Simulation summary

HSE gives Mg2WO5 (Cmcm) a calculated least direct gap of 4.29 eV and a calculated band gap with spin-orbit coupling of 3.88 eV.